## Sn$_{6}$GeSi$_{5}$ in Pm, neutral fluorine at an interstitial site (F$_{i}$), relative to the pure elements, supercell of 24 atoms
r2SCAN results
formation energy: -2.21 eV

## beta-copper monoselenide, iodine incorporated on the selenium sublattice (I$_{Se}$) (4-fold site), 1 in every 18 substituted
HSE12s results
density of states within about 0.4 eV of the Fermi level: 0.282 states/eV per atom

## LuVO$_{4}$ (lutetium orthovanadate) in C2/c, platinum incorporated on the lutetium sublattice (Pt$_{Lu}$), 1 in every 4 substituted
HSE06 results
substitution energy: 11.35 eV

## intermetallic AgIn$_{3}$ in P$\bar{6}$m2, (11$\bar{2}$0)-oriented surface, 6.5 Å thin film
HSE06 results
remark: doubtful
density of states within about 0.2 eV of the Fermi level: 0.314 states/eV per atom

## Hf6CuGa2 in P-62m, neutral Ga-on-Hf antisite (14-fold site), 27-atom cell
r2SCAN-L results
density of states within about 0.4 eV of the Fermi level: 0.813 states/eV per atom

## intermetallic RuCu$_{4}$Al$_{5}$ in Cm, neutral copper-on-aluminum antisite (Cu$_{Al}$) (next to 5 Cu and 1 Ru), 30 atoms per supercell
HSE06 results
density of states within about 0.4 eV of the Fermi level: 0.279 states/eV per atom

## BaIrRhP$_{2}$ (barium iridium rhodium phosphide) in I$\bar{4}$m2, (100)-oriented surface, 5.9 Å thin film
r2SCAN results
remark: doubtful: the cells may differ in a second way, such as a distortion that only some of them made, so their differences needn't come from the stated change
surface energy: 1.13 J/m²

## Ti$_{2}$GeO$_{6}$ in P4$_{2}$/mnm, (001)-oriented surface, 17.6 Å thin film
HISS results
computed smallest direct gap: 3.810 eV

## chalcopyrite AGSe, carbon incorporated on the selenium sublattice (C$_{Se}$), 1 in every 16 substituted
HSE06 results
lattice constant c: 10.92 Å
mean distance from the doped site to its 4 nearest neighbours: 2.074 Å
change in volume per atom: -4.127 %

## HfMoGe in Pnma, (001) surface, 12.4 Å film
optB86b-vdW results
density of states within about 0.2 eV of the Fermi level: 0.533 states/eV per atom

## intermetallic SrCaGa$_{2}$ in Amm2, (010)-oriented surface, 8.2 Å thin film
vdW-DF3-opt1 results
remark: doubtful: it includes the strain energy of another functional's geometry
surface energy: 0.79 J/m²

## Ba6SSe3Te2 in C2/m, neutral Ba interstitial, 36-atom cell, from the pure elements
PBEsol results
formation energy: 1.99 eV